DFT results

amorphous Hf83Al12Zr5 oxide was studied in r²SCAN with HSE06's shift (remark: a learned potential made the glass), where its calculated E_Tauc equals 5.549 eV and its optical constant n at 633 nm equals 2.076.
Within r²SCAN with HSE06's shift, amorphous (SiO2)0.56(MgO)0.341(B2O3)0.099 (remark: a learned potential made the glass) is found to have a calculated E_Tauc of 6.473 eV and an optical constant n at 633 nm of 1.545.
Within r²SCAN with HSE06's shift, amorphous (HfO2)0.89(SiO2)0.11 (remark: a learned potential made the glass) is found to have a calculated E_Tauc of 5.509 eV and an optical constant n at 633 nm of 2.034.
Within r²SCAN with HSE06's shift, amorphous Ta77Ga14Si9 oxide (remark: a learned potential made the glass) is found to have a calculated E_Tauc of 4.744 eV and an optical constant n at 633 nm of 1.989.
Within r²SCAN with HSE06's shift, amorphous Ge23Te41S36 (remark: a learned potential made the glass; this method failed a lab check: Tauc gap, between like materials) is found to have a calculated E_Tauc of 0.843 eV.
Within r²SCAN with HSE06's shift, amorphous Ge15Te55S24Se6 (remark: a learned potential made the glass; this method failed a lab check: Tauc gap, between like materials) is found to have a calculated E_Tauc of 0.888 eV.
Within r²SCAN with HSE06's shift, amorphous Hf0.56Ba0.44O0.897N0.442 (remark: a learned potential made the glass) is found to have a calculated E_Tauc of 3.434 eV and an optical constant n at 633 nm of 2.126.
Within r²SCAN with HSE06's shift, amorphous Ge17Sb50Se33 (remark: a learned potential made the glass; this method failed a lab check: Tauc gap, between like materials) is found to have a calculated E_Tauc of 0.446 eV.
Within r²SCAN with HSE06's shift, amorphous Ti59Si30Nb11 oxide (remark: a learned potential made the glass) is found to have a calculated E_Tauc of 4.285 eV and an optical constant n at 633 nm of 2.058.
Within r²SCAN with HSE06's shift, amorphous Ta54Ba31Zr15 oxide (remark: a learned potential made the glass) is found to have a calculated E_Tauc of 5.032 eV and an optical constant n at 633 nm of 1.985.
amorphous Ge13Te35Se52 was studied in r²SCAN with HSE06's shift (remark: a learned potential made the glass; this method failed a lab check: Tauc gap, between like materials), where its calculated E_Tauc equals 0.963 eV.
amorphous Ge13Te60Se27 was studied in r²SCAN with HSE06's shift (remark: a learned potential made the glass; this method failed a lab check: Tauc gap, between like materials), where its calculated E_Tauc equals 0.831 eV.
Within r²SCAN with HSE06's shift, amorphous La0.6Al0.33Sc0.07O0.704N0.531 (remark: a learned potential made the glass) is found to have a calculated E_Tauc of 3.122 eV and an optical constant n at 633 nm of 2.264.
Within r²SCAN with HSE06's shift, amorphous (Ta2O5)0.818(SiO2)0.182 (remark: a learned potential made the glass) is found to have a calculated E_Tauc of 4.754 eV and an optical constant n at 633 nm of 2.048.
amorphous Ge21Se79 was studied in r²SCAN with HSE06's shift (remark: a learned potential made the glass; this method failed a lab check: Tauc gap, between like materials), where its calculated E_Tauc equals 1.757 eV.
amorphous Al83Nb17 oxide was studied in r²SCAN with HSE06's shift (remark: a learned potential made the glass), where its calculated E_Tauc equals 4.732 eV and its optical constant n at 633 nm equals 1.819.